Crystal & Symmetry & Functional & Nearest-neighbour spacing d(Pd–Pd) [Å] & Shortest La–Pd distance [Å] & Shortest La–Se distance [Å] \\
\hline
La2Pd2Se & R-3m, #166 & r²SCAN+rVV10 & 2.65 & 2.95 & 3.18 \\